Calculated properties

compound & space group & system & theory & calculated E$_g$ (direct) [eV] & experiment \\
\hline
InAlN$_2$ & No. 8 & [100] axis strained by +3%, remaining dimensions unchanged & HSE06+D3(BJ) & 2.385 & Al0.5In0.5N (alloy, wurtzite, P63mc): optical gap 2.56 eV (film, sputtered on sapphire, degenerate n-type 10^20-10^21 cm-3, Burstein-Moss shifted) \\
K$_5$AgTe$_3$ & No. 189 & at 2 GPa & r²SCANh & 2.035 & - \\
Ga$_3$Al$_3$AsP$_5$ & No. 1 & - & GW (G0W0 from PBE) & 2.282 & - \\
SnGeS$_2$ & No. 26 & - & LDA & 1.277 & - \\